First-principles data

| formula | case | theory | remark | ETS relative to the separated reactants [eV] | activation energy from the adsorbed state [eV] | change in transition-state energy on inhibition, inhibited minus uninhibited, most favourable site on each surface [eV] | E(adsorbed products) − E(separated reactants) [eV] | reaction energy from the separated reactants to the separated products [eV] |
|---|---|---|---|---|---|---|---|---|
| amorphous HfO₂ surface bearing 6.7 OH groups per nm² | reaction O-H* + ZnEt2 → O-ZnEt* + C2H6 (ZnEt2 = diethylzinc) at a full inhibitor layer of butanethiol (bound by BuSH + OH* → C4H9S* + H2O; 3.3 per nm²), 1.19 nm² surface unit cell | rev-vdW-DF2//r2SCAN+rVV10 | not checked against measurements; one patch of a glass that a learned potential made | -0.06 | 0.38 | 0.12 | -1.45 | -1.29 |